TASK on r²SCAN geometries run on 4H polytype of SiC (P6₃mc) with magnesium substituted for 2.78% of its silicon atoms (1.3×10²¹ dopants per cm³), neutral dopant in a periodic supercell, quasi-cubic site with 4 C neighbors, undoped r2SCAN lattice parameters, 3m site symmetry, without SOC (remark: not checked against measurements; another form is close in energy, and other methods may prefer it; the valence band edge is ill-defined) finished: theoretical mean position of the lowest impurity band in the minority spin channel within the gap above E_VBM = 0.36 eV, theoretical bottom of the lowest minority-spin impurity band in the gap, above the valence band edge = 0.21 eV, theoretical upper edge of the lowest impurity band for minority spin in the forbidden gap relative to the valence-band top = 0.72 eV, filling fraction of the lowest-lying minority-spin impurity band within the gap = 5.0 %, localization on Mg of the lowest minority-spin impurity band in the gap = 5 %, share of the lowest minority-spin intragap impurity band carried by the host atoms adjacent to the Mg dopant = 45 %